First-principles data

tetragonal BaAu$_2$Ga$_2$ intermetallic (I4/mmm, no. 139) | DFT (PBEsol) | density of states N(E) averaged over approximately E$_F$ ± 0.2 eV 0.570 states/eV per atom
cubic PtPd$_6$Cu intermetallic (Fm$\bar{3}$m, no. 225) | r2SCAN+SOC | density of states N(E) averaged over approximately E$_F$ ± 0.2 eV 1.342 states/eV per atom
cubic Ca$_2$AgCd intermetallic (Fm$\bar{3}$m, no. 225) | OFR2 | density of states N(E) averaged over approximately E$_F$ ± 0.2 eV 0.773 states/eV per atom | mean Fermi velocity ⟨v$_F$⟩ 6.110 10⁵ m/s
trigonal YPd$_2$ZnGa$_2$ intermetallic (P$\bar{3}$m1, no. 164) | DFT (PBEsol) | density of states N(E) averaged over approximately E$_F$ ± 0.2 eV 0.427 states/eV per atom | Hill-averaged shear modulus G$_H$ 25.61 GPa | E$_{Hill}$ 71.15 GPa | C11 195.9 GPa | C12 98.50 GPa | C13 74.30 GPa